Calculated properties

Task: estimate the SOGGA11 result for a neutral missing Cr atom (VCr) in Ca2CrTaO6 (calcium chromium tantalum oxide) (C2/m) (simulation box of 40 atoms) (remark: not the ground state).
Answer: total magnetic moment per cell 6 Bohr magnetons and largest local magnetic moment (spin contribution) 2.074 Bohr magnetons